Computed values

Task: estimate the DFT (r2SCAN) result for N on O's site in amorphous InGaZnO4 of low density (5.24 g/cm³) (at an O site originally bonded to Ga at 1.91 Å, Zn at 1.95 Å, In at 2.17 Å) (remark: a learned potential made the glass; not checked against measurements, and a related check on crystals missed; a single hole may be bound too weakly; one site in one model).
Answer: E_c − ε(0/−1) 0.78 eV and ε(0/−1) − E_v 0.72 eV